Simulation summary

InAlSb2 (P-4m2), at 1 GPa by SevenNet-l3i5 (machine-learned potential) => V/N 32.4 Å³ per atom
Ag3VTe4 (P-43m) by GGA-PBEsol (remark: doubtful) => electron effective mass 2.78 m0
Au4SnIn (Cmmm) by GGA-PBEsol => E_f -0.13 eV per atom
InAl4P4As (R3m), -2% strain applied along the [1-100] axis by GFN1-xTB (tight binding) => ΔE vs. the undeformed cell 2.411 meV atom⁻¹, stress along the uniaxial loading direction (positive for tension) -1.718 GPa
CaSc2Pd3 (P4/mmm) by HSE (remark: without LO-TO splitting) => maximum zone-center phonon frequency (no LO-TO splitting) 229 1/cm
MgMnCr4Se8 (F-43m) by GGA-PBEsol => magnetic moment 1.21 Bohr magnetons per atom
HfHgTe2 (R-3m) by PET-OMAD-S (machine-learned potential) => E_f -0.53 eV per atom
LiNbO3-type zinc metatitanate, -3% strain applied along the [0001] axis by GGA-PBEsol => V/N 10.0 Å³ per atom
CrB-type niobium monoboride by PET-OMat-S (machine-learned potential) (remark: without LO-TO splitting) => maximum zone-center phonon frequency (no LO-TO splitting) 589 1/cm
In2GaN3 (Imm2) by HSE => calculated Eg^dir 1.053 eV
Hg2Ge2P3Sb (C2) by GGA-PBEsol => density 6.556 g/cm³, mean NN distance 2.426 Å, a 12.59 Å, b lattice parameter 5.824 Å, unit-cell edge length c 5.884 Å, interaxial angle β in the conventional cell 116.7 degrees
Ca3Be2Cu2As4 (P-3m1) by HSE (remark: doubtful) => calculated Eg^dir 1.232 eV